First-principles data

tetragonal Zr2TiHfSr4O12 (space group No. 83) by PBEsol+U (remark: doubtful: the cell and its end members may not have kept one structure) -> mixing energy relative to Sr2HfZrO6 and Sr2TiZrO6 in the P4/mcc structure -0.209 meV atom⁻¹